| Formula | Symmetry | Theory | Total magnetic moment per atom [Bohr magnetons per atom] |
|---|---|---|---|
| rhombohedral YFe2Co | R-3m, no. 166 | r2SCAN meta-GGA | 1.5 |